crystal; symmetry; method; averaged Ni self-IFC [N/m]; averaged O self-IFC [N/m]
NiO2; P63mc, #186; r2SCAN+U+rVV10; 611; 285